Compound	Symmetry	Functional	Result
Cs2NbO3F	Cm	at 0 K, r2SCAN+rVV10	largest clamped electro-optic coefficient 31.87 pm/V; largest product of refractive index cubed and clamped Pockels coefficient 232.5 pm/V; constant-strain n³r normalised by the permittivity along the field for the most favourable direction 12.69 pm/V
CdIn2Se4	P-42m	at 0 K, r2SCAN+rVV10	largest clamped electro-optic coefficient 4.73 pm/V; maximum clamped electro-optic figure of merit n³r 82.1 pm/V; max. n³r^S/ε (ε parallel to the field) 7.99 pm/V
ordered Rb0.5Na0.5TaO3	R3m	at 0 K, r2SCAN	largest clamped electro-optic coefficient 85.82 pm/V; maximum clamped electro-optic figure of merit n³r 882.8 pm/V; max. n³r^S/ε (ε parallel to the field) 7.42 pm/V
Ca3Ti2O7	Cmc21	at 0 K, r2SCAN+rVV10	largest clamped electro-optic coefficient 24.27 pm/V; maximum clamped electro-optic figure of merit n³r 266.9 pm/V; max. n³r^S/ε (ε parallel to the field) 3.42 pm/V
WO3	P31m	at 0 K, r2SCAN	largest clamped electro-optic coefficient 22.82 pm/V; largest product of refractive index cubed and clamped Pockels coefficient 221.9 pm/V; constant-strain n³r normalised by the permittivity along the field for the most favourable direction 17.76 pm/V
ordered BaCd0.5Zn0.5S2	Cm	at 0 K, r2SCAN+rVV10	largest clamped electro-optic coefficient 5.12 pm/V; maximum clamped electro-optic figure of merit n³r 61.8 pm/V; max. n³r^S/ε (ε parallel to the field) 3.64 pm/V
RbCaCl3	R-3c	at 0 K, the Pockels tensor	largest clamped electro-optic coefficient 0.00 pm/V; max. n³r^S/ε (ε parallel to the field) 0.00 pm/V; maximum clamped electro-optic figure of merit n³r 0.0 pm/V
LiVO3	R3c	at 0 K, PBE	largest clamped electro-optic coefficient 18.94 pm/V; largest product of refractive index cubed and clamped Pockels coefficient 240.7 pm/V; max. n³r^S/ε (ε parallel to the field) 15.85 pm/V
CsAgF4	I-4m2	at 0 K, r2SCAN	largest clamped electro-optic coefficient 3.74 pm/V; largest product of refractive index cubed and clamped Pockels coefficient 11.3 pm/V; constant-strain n³r normalised by the permittivity along the field for the most favourable direction 3.51 pm/V
wurtz-kesterite Li2ZnGeSe4	-	at 0 K, r2SCAN+rVV10	largest clamped electro-optic coefficient 3.23 pm/V; maximum clamped electro-optic figure of merit n³r 41.5 pm/V; max. n³r^S/ε (ε parallel to the field) 5.16 pm/V
HgIBr	Cmc21	at 0 K, r2SCAN+rVV10	largest clamped electro-optic coefficient 4.64 pm/V; largest product of refractive index cubed and clamped Pockels coefficient 45.6 pm/V; constant-strain n³r normalised by the permittivity along the field for the most favourable direction 7.83 pm/V
Li6GeSi2O9	Cmc21	at 0 K, r2SCAN	largest clamped electro-optic coefficient 2.16 pm/V; maximum clamped electro-optic figure of merit n³r 9.7 pm/V; max. n³r^S/ε (ε parallel to the field) 1.31 pm/V
α-CdSO4	-	at 0 K, r2SCAN+rVV10	largest clamped electro-optic coefficient 1.47 pm/V; largest product of refractive index cubed and clamped Pockels coefficient 7.7 pm/V; constant-strain n³r normalised by the permittivity along the field for the most favourable direction 0.95 pm/V
Na2TiS3	Imm2	at 0 K, r2SCAN+rVV10	largest clamped electro-optic coefficient 14.79 pm/V; maximum clamped electro-optic figure of merit n³r 234.0 pm/V; max. n³r^S/ε (ε parallel to the field) 13.38 pm/V
CsGaSbBr7	Cmc21	at 0 K, r2SCAN+rVV10	largest clamped electro-optic coefficient 5.51 pm/V; largest product of refractive index cubed and clamped Pockels coefficient 35.2 pm/V; constant-strain n³r normalised by the permittivity along the field for the most favourable direction 5.64 pm/V
CsGeF3	R3m	at 0 K, r2SCAN	largest clamped electro-optic coefficient 2.60 pm/V; maximum clamped electro-optic figure of merit n³r 10.0 pm/V; max. n³r^S/ε (ε parallel to the field) 0.93 pm/V